Computed values

Formula & Space group & Case & Functional & Remark & Result \\
\hline
trigonal GeTe & P3m1, trigonal & 2D sheet, 1-layer & MS0 & - & calculated smallest direct gap 2.262 eV \\
monoclinic Sr$_3$Ag$_9$In$_2$ & C2/m, monoclinic & - & r2SCAN & - & density of states within about 0.4 eV of the Fermi level 0.406 states/eV per atom \\
HfTiZr2Co2Si4 & C222 & - & PBEsol & doubtful: it relaxed to a cell whose proportions differ from the given one's by over 8% & magnetic moment 0.19 μB/atom \\
orthorhombic AgGaSeTe & I2$_1$2$_1$2$_1$, orthorhombic & phosphorus-for-tellurium substitution, sublattice concentration 1/8 & HSE06 & doubtful: it includes the strain energy of another functional's geometry & substitution energy 1.54 eV \\
trigonal Ba$_3$Zr$_2$TiO$_9$ & P-3m1, trigonal & - & HSE06 & - & calculated widest gap near the Fermi level 4.047 eV; calculated gap between filled and empty levels 4.047 eV \\
Fe$_2$Ge & - & film, in (110) orientation,, approx. thickness 11 Å, Co instead of the outermost Fe & LDA & - & work function 4.80 eV \\
tetragonal NiAlS$_2$ & I-42d, tetragonal & (110) surface plane, film thickness 3.7 Å & mBEEF & doubtful: it includes the strain energy of another functional's geometry & surface energy 0.29 J/m2 \\
tetragonal Ag$_4$SnSe$_5$ & I4/m, tetragonal & - & MACE-MPA-0 (machine-learned potential) & - & lowest optical phonon at the zone centre (negative if imaginary) 48.74 cm⁻¹ \\
MgCdSn2F12 & I4/mmm & - & PET-MAD-S 1.6+D3(BJ) (machine-learned potential) & - & bulk modulus 52 GPa \\
cubic ZrNbV$_4$ & F-43m, cubic & scandium-for-zirconium substitution, sublattice concentration 1/4 & LDA & - & density of states within about 0.4 eV of the Fermi level 1.655 states/eV per atom \\
Ti7Al & Fm-3m & neutral Ti vacancy (next to 2 Al and 10 Ti), 32-atom cell & r2SCAN & - & density of states within about 0.4 eV of the Fermi level 1.364 states/eV per atom \\
LaRhPdGa2 & P4/nmm & (100) surface, 8.7 Å film & PBEsol & - & work function 3.94 eV \\
Cs2TeO2F4 & C2/m & (010) surface, 9.4 Å film & r2SCAN+D4 & doubtful: it includes the strain energy of another functional's geometry & surface energy 0.30 J/m2 \\
tetragonal HfZr$_3$CN$_3$ & P4mm, tetragonal & (110) surface plane, film thickness 11.4 Å & HSE06 & doubtful: it includes the strain energy of another functional's geometry & surface energy 1.62 J/m2 \\
trigonal In$_5$AlAs$_6$ & P31m, trigonal & (10-10) surface plane, film thickness 12.7 Å & HSE06 & - & mean distance to the nearest neighbour 2.559 Å; distance between the film's outermost nuclei 11.24 Å; shortest distance between two atoms 2.460 Å \\
monoclinic Ta$_2$PdNiSi$_4$ & Pm, monoclinic & - & r2SCAN & - & volume 14.6 Å³/atom \\